First-principles data

crystal & space group & theory & calculated smallest direct gap [eV] \\
\hline
CH₄N₅Cl & #9 & r2SCAN+rVV10 & 4.00 \\